DFT results

At the DFT-r2SCAN level, a fluorine substitutional on oxygen (F(O)) (3-fold site) in ferroelectric orthorhombic ZrO2 (1 in 16) shows a substitution energy of 1.28 eV.
According to DFT-PBE, a (100) slab of HfO2 (about 10 Å thick, with Se for the outermost O) has an ionization potential of 5.29 eV.
At the DFT (LDA) level, a (10-10)-oriented surface of In6PN5 (P31m) (16.4 Å film) shows an ionization potential of 5.35 eV.
According to DFT-r2SCAN, a 2D form of Pt4S4TeSe3 (remark: doubtful) has an electron affinity of 5.06 eV.
At the DFT (LDA) level, the (110) surface of chalcopyrite AgInSe2 (I-42d) (6.4 Å film) shows an electron affinity of 4.57 eV.
At the DFT-HSE06 level, Hf3TiS8 (P2/m) shows a calculated band gap of 1.41 eV.
According to DFT-PBE, a cadmium substitutional on copper (Cd(Cu)) (site 1 of 2) in Cu3SbSe4 (I-42m) (16.7% Cd) (remark: doubtful: the average over energy may be far from the value at the Fermi level itself, and can even change the other way) has a density of states within about 0.4 eV of the Fermi level of 0.420 states/eV per atom.
According to DFT-r2SCAN, InAl2GaAs3Sb (Cm) has a lattice constant a of 13.87 Å, a lattice constant b of 4.170 Å, a lattice constant c of 7.223 Å, a density of 4.721 g/cm³, a mean distance to the nearest neighbour of 2.500 Å and a β of the conventional cell of 99.96 °.